Simulation summary

ScZrSi2As2 (P4mm) / DFT-PBEsol / lowest optical phonon at the zone centre (negative if imaginary) 83.24 cm⁻¹
ordered Ta0.5Nb0.5Mo3 (No. 123) / DFT-HSE06 / lowest optical phonon at the zone centre (negative if imaginary) 134.5 cm⁻¹
CaGeAs2 (No. 122) / PET-OMat-S+D3(BJ) (machine-learned potential) / lowest optical phonon at the zone centre (negative if imaginary) 57.17 cm⁻¹
NbV2Si6 (No. 21) / DFT-PBEsol / lowest optical phonon at the zone centre (negative if imaginary) 150.1 cm⁻¹
MgSnP2O8 (No. 12), -1.5% equibiaxial strain in (100) / DFT-PBEsol / lowest optical phonon at the zone centre (negative if imaginary) 151.5 cm⁻¹ / mean electronic relative permittivity 3.112 / long-wavelength refractive index (mean over directions) 1.764
CaAuZn2Si (No. 107) / PET-OMAD-S (machine-learned potential) / lowest optical phonon at the zone centre (negative if imaginary) 95.15 cm⁻¹
Cu2MoBr6 (R-3) / rVV10 / lowest optical phonon at the zone centre (negative if imaginary) 43.19 cm⁻¹
L12 ZrIr3 / MACE-MPA-0 (machine-learned potential) / lowest optical phonon at the zone centre (negative if imaginary) 99.81 cm⁻¹
RhPdZn2 (No. 123) / DFT-PBEsol / lowest optical phonon at the zone centre (negative if imaginary) 89.17 cm⁻¹ / resistivity from phonons at 300 K (in the basal plane) 3.445 μΩ cm / resistivity from phonons at 300 K (along c) 4.235 μΩ cm / electron-phonon coupling constant λ 0.089 / electrons' mean free path at 300 K 42.70 nm
RbCeS2 (R-3m) / MACE-MPA-0 (machine-learned potential) / lowest optical phonon at the zone centre (negative if imaginary) 65.10 cm⁻¹
In2PbBr2I2 (No. 12), under biaxial strain of +2.4% in the (100) plane, other dimensions fixed / DFT-PBEsol / lowest optical phonon at the zone centre (negative if imaginary) 23.30 cm⁻¹ / mean electronic relative permittivity 6.816 / long-wavelength refractive index (mean over directions) 2.611
Ti4Co7Ni (P2/m), at 20 GPa / EAM (force field) / lowest optical phonon at the zone centre (negative if imaginary) 70.57 cm⁻¹